Simulation summary

Task: estimate the rev-vdW-DF2 result for Pd$_{2}$SeS$_{3}$ [Pc, monoclinic] (ε$_{biax}$ = +0.8% in the (001) plane).
Answer: unit cell dimension a 7.434 Å, unit-cell parameter b 5.639 Å, c lattice constant 5.671 Å, calculated density 5.421 g/cm³, mean NN distance 2.241 Å and shortest S–X distance (X in the first shell) 2.103 Å

Task: estimate the DFT-r2SCAN result for Al$_{3}$In$_{2}$P$_{2}$As$_{3}$ [R3m, rhombohedral] (at a pressure of 4 GPa).
Answer: unit cell dimension a 4.007 Å, c lattice constant 49.28 Å, calculated density 4.342 g/cm³, mean NN distance 2.423 Å, shortest As–X distance (X in the first shell) 2.400 Å and longest As–neighbour distance in the first coordination sphere 2.595 Å

Q: What does DFT-PBEsol give for SnHf$_{2}$GeO$_{8}$ [Immm, orthorhombic] (+1.2% uniaxial strain parallel to [100])?
A: The unit cell dimension a is 6.317 Å, the unit-cell parameter b is 6.620 Å, the c lattice constant is 6.683 Å, the calculated density is 8.037 g/cm³, the mean NN distance is 1.976 Å and the shortest Hf–X distance (X in the first shell) is 2.047 Å.

Task: estimate the DFT-PBE result for SnTiPbSrO$_{6}$ [R3m, rhombohedral] (-0.75% uniaxial strain parallel to [0001]).
Answer: unit cell dimension a 5.712 Å, c lattice constant 13.96 Å, calculated density 7.037 g/cm³, mean NN distance 2.130 Å, shortest Sr–X distance (X in the first shell) 2.787 Å and longest Sr–neighbour distance in the first coordination sphere 2.918 Å

Task: estimate the DFT-PBEsol result for Al$_{2}$O$_{3}$ [R$\bar{3}$, rhombohedral].
Answer: unit cell dimension a 4.816 Å, c lattice constant 13.44 Å, calculated density 3.763 g/cm³ and mean NN distance 1.854 Å
In experiments on Al2O3 (corundum, R-3c), the density is 4 g/cm³ (298 K).

Task: estimate the PBE+U result for Co$_{5}$LiO$_{8}$ [Pmna, orthorhombic].
Answer: unit cell dimension a 5.683 Å, unit-cell parameter b 5.714 Å and c lattice constant 8.123 Å

Task: estimate the PBE+D3(BJ) result for MoWS$_{4}$ [R3m, rhombohedral] (-1.5% uniaxial strain parallel to [1$\bar{1}$00]).
Answer: unit cell dimension a 3.122 Å, c lattice constant 36.17 Å, calculated density 6.596 g/cm³, mean NN distance 2.391 Å, shortest W–X distance (X in the first shell) 2.395 Å and longest W–neighbour distance in the first coordination sphere 2.408 Å

Q: What does DFT-PBEsol give for NaLiGe$_{2}$Ta$_{2}$O$_{10}$ [C2, monoclinic] (at a pressure of 4 GPa)?
A: The unit cell dimension a is 6.409 Å, the unit-cell parameter b is 8.914 Å, the c lattice constant is 7.273 Å, the calculated density is 6.086 g/cm³, the mean NN distance is 1.844 Å and the shortest Ta–X distance (X in the first shell) is 1.938 Å.

Q: What does DFT-PBE give for Ni$_{9}$Pt$_{2}$Fe [P4/mmm, tetragonal]?
A: The unit cell dimension a is 3.623 Å, the c lattice constant is 10.84 Å, the calculated density is 11.38 g/cm³ and the mean NN distance is 2.526 Å.

Q: What does DFT-PBE give for Ni$_{3}$CoSi$_{8}$ [Cmmm, orthorhombic]?
A: The unit cell dimension a is 7.652 Å, the unit-cell parameter b is 10.77 Å, the c lattice constant is 3.833 Å, the calculated density is 4.831 g/cm³, the mean NN distance is 2.323 Å and the shortest Si–X distance (X in the first shell) is 2.309 Å.

Task: estimate the DFT-PBEsol result for GaInBi$_{2}$O$_{6}$ [P$\bar{6}$m2, hexagonal] (at a pressure of 1.5 GPa).
Answer: unit cell dimension a 3.662 Å, c lattice constant 12.23 Å, calculated density 8.162 g/cm³, mean NN distance 2.085 Å, shortest In–X distance (X in the first shell) 2.114 Å and longest In–neighbour distance in the first coordination sphere 2.114 Å

Q: What does rev-vdW-DF2 give for MoTaS$_{2}$Te$_{2}$ [P$\bar{6}$m2, hexagonal]?
A: The unit cell dimension a is 3.318 Å, the c lattice constant is 13.56 Å, the calculated density is 7.659 g/cm³, the mean NN distance is 2.628 Å, the shortest Te–X distance (X in the first shell) is 2.810 Å and the longest Te–neighbour distance in the first coordination sphere is 2.810 Å.